Calculated properties

Within HSE06, a •C≡Si_3 centre near the polar-face 4H-SiC/SiO2 interface (C-face (000-1) 4H-SiC under study at interface 2 with SiO2, defect depth 0.9 Å in the 4H-SiC) (remark: one site in one model; one charge is only metastable; this method failed its lab check) is found to have an E_opt(+1 → 0) above EV of 4H-SiC of 0.31 eV, an E(q = 0, geometry of q = +1) − E(q = 0, relaxed geometry) of 0.45 eV and a configuration-coordinate difference ΔQ between the +1 and 0 charge states of 1.1 amu^½ Å.
Within transition-state theory on optB88-vdW//r²SCAN+rVV10, H2 adsorbed on methylated amorphous SiO2 (a model of SiOCH), with 2.8 Si-CH3 and 1.4 OH per nm², carrying the product of O-H* + Ru(EtCp)2 → O-Ru(EtCp)* + EtCpH (1.45 nm² cell, gas at 10 Pa) (remark: not checked against measurements; one patch of a glass that a learned potential made; the precursor's own reaction is doubtful; the slab may have a lower form) is found to have a log10 of the equilibrium fractional coverage by the intact molecule at 250 °C, ignoring reactions of -7.0.
Bi on Si's site next to interstitial N in diamond cubic Si (Fd-3m) (charge 0, Cs symmetry, local vibrational mode: the highest of 3) was studied in PBEsol at r²SCAN's lattice, where its harmonic frequency calculated in the 64-atom host supercell with one k-point equals 1002 1/cm.
B_i in tetragonal O2Zr (Δμi = 0 for all elements, relative to the elemental phases) was studied in r²SCAN with HSE06 band edges (remark: a lower state may be missing; not checked against measurements), where its defect formation energy at mid-gap equals -1.31 eV and its equilibrium charge state for a mid-gap Fermi level equals 3 e.
the reaction Rh(acac)(cod)* → Rh(cyclo[CH2CH2CHCHCH2CHCHCH])(acac)* + H* on Rh(111) precovered with 1.3 acac per nm² (1.57 nm² cell, acac: acetylacetonate, cod: 1,5-cyclooctadiene) was studied in harmonic transition-state theory on rev-vdW-DF2 (remark: this method missed its lab check on clean surfaces' barriers; any barrier to entering the layer is left out; may be too fast, as any rise to the separated fragments isn't counted), where its log10 of the probability of reaction per impinging gas molecule at 300 °C, provided the layer does not block it equals 0.0.
Within PBEsol, the band of the C-H stretch of CH3 bonded to Si (one mode per cell) at the reacting site after the step SiMe3(NMe2) → SiMe3* + NMe2* on clean α-Al2O3(0001) surface (cell area 1.4 nm²) (remark: not checked against measurements; the product may have lower forms) is found to have an absolute IR intensity A per cell (E-field perpendicular to the surface) of 0.0 km/mol.
Within LDA, Sc-doped tetragonal (P42/nmc) Hf0.5Zr0.5O2 with Sc on 12.5% of cation sites and compensating vacancies on 3.12% of O sites (film constrained in plane to the (111) net of the polar phase, biaxially strained by +2%, own lowest-energy orientation, alloy modeled by one Hf14Zr14Sc4O62 SQS) (remark: the same calculation in r2SCAN+rVV10 missed its lab check; the tetragonal cell is distorted, and is tetragonal only on average) is found to have a mean static k value at fixed strain of 29.0, a static permittivity normal to the film at fixed strain, with its fourfold axis at about 55° to the film's normal of 25.2, a lowest principal low-frequency permittivity at constant strain, electronic plus ionic of 22.0, an intermediate principal low-frequency dielectric constant at constant strain, ionic plus electronic of 29.6 and a maximum principal value of the clamped static dielectric tensor (constant strain) of 35.2.
Within HSE06 on r²SCAN+rVV10 geometries, perovskite-type SrTiO3 in which barium replaces 1 of the strontium atoms in 4 formula units ((001) film clamped to the lattice of SrVO3, space group Cmm2) (remark: not checked against measurements; for one orientation of the dopants) is found to have a theoretical electronic band gap of 3.57 eV.
Within r²SCAN+rVV10, Hf0.75Zr0.25O2:Ba (Pca2₁, 3.12% cation-site substitution, 1.56% of O sites vacant for charge balance) (cell and ions relaxed to zero stress, single Hf23Zr8BaO63 SQS cell) is found to have an O effective coordination number of 3.3 and an average bond distance of O to its bonded neighbors of 2.132 Å.
oxygen vacancy near the a-HfO2/a-Al2O3 interface (at a depth of 5.1 Å in amorphous Al2O3 from interface 2, 3-fold coordinated by Al) was studied in TASK (remark: one site in one model; a metastable level in HSE06; not converged with the cell's size; the same calculation in HSE06 missed its lab check), where its thermodynamic transition level ε(+1/0) relative to the valence band maximum of amorphous HfO2 equals 2.55 eV.
B on Hf's site in monoclinic HfO2 (P21/c) (charge -1, atom: O with 1 B at 1.36 Å and 2 Hf at 2.15 to 2.23 Å, 1.4 Å from the defect) was studied in r2SCAN, where its ground-state Bader charge of O equals -1.50 e and its shift in the QTAIM atomic charge of O from its value in the defect-free crystal equals -0.21 e.
Within harmonic transition-state theory on rev-vdW-DF2, C2H4* → 2 CH2* on Pt(111) (remark: this method missed its lab check on barriers) is found to have a log10 kf(200 °C) in s⁻¹ of -7.2, a log10 kf(300 °C) in s⁻¹ of -3.6, a log10 kf(400 °C) in s⁻¹ of -1.1, a lg(k_rev/s⁻¹) at 300 °C, site-normalised, unit coverages of 1.1 and a log₁₀ of the surface reaction probability per collision from the gas phase at 300 °C of -7.9.